* Pt2BaP (#141), ε_biax = +4.5% in the (110) plane: r2SCAN+SOC DOS near E_F (about ±0.2 eV) 0.317 states/eV per atom
* PtSe2 (#194): vdW-DF2 DOS near E_F (about ±0.2 eV) 0.604 states/eV per atom
* fcc Ir, ε_biax = -1.5% in the (110) plane: r2SCAN DOS near E_F (about ±0.2 eV) 0.867 states/eV per atom, mean Fermi velocity ⟨v_F⟩ 8.198 10⁵ m/s, total energy per atom referenced to zero strain 16.75 meV/atom, average in-plane normal stress (+ tensile, − compressive) -12.86 GPa
* Al4Cu2Ag (#65): WC DOS near E_F (about ±0.2 eV) 0.300 states/eV per atom
* MnTa2 (#139): AM05 DOS near E_F (about ±0.2 eV) 0.392 states/eV per atom, mean Fermi velocity ⟨v_F⟩ 6.184 10⁵ m/s
* SnHf3 (#223), cell parameters taken from Ta3Sn: r2SCAN+SOC DOS near E_F (about ±0.2 eV) 0.965 states/eV per atom
* Nb9Ta (#123): TPSS DOS near E_F (about ±0.2 eV) 1.583 states/eV per atom
* Zn6CoIr (#25): r2SCAN DOS near E_F (about ±0.2 eV) 0.431 states/eV per atom, Voigt–Reuss–Hill shear modulus 50.90 GPa, E_VRH 137.0 GPa, Poisson's ratio (Voigt–Reuss–Hill average) 0.346, longitudinal acoustic velocity (polycrystalline average) 4.603 km s⁻¹, transverse sound velocity v_t of the polycrystalline aggregate 2.234 km s⁻¹
* SnGe3C (#44): BEEF-vdW DOS near E_F (about ±0.2 eV) 0.193 states/eV per atom
* LiV7 (#139): PBEsol DOS near E_F (about ±0.2 eV) 1.412 states/eV per atom
* Zn2WHf5 (#139): MS-B86bl DOS near E_F (about ±0.2 eV) 1.002 states/eV per atom
* GaRh2U2 (#127): PBEsol DOS near E_F (about ±0.2 eV) 2.193 states/eV per atom, spin polarization around the Fermi energy 48.01 %, Voigt–Reuss–Hill shear modulus 33.87 GPa, E_VRH 94.43 GPa, elastic modulus C11 189.5 GPa, elastic modulus C12 107.8 GPa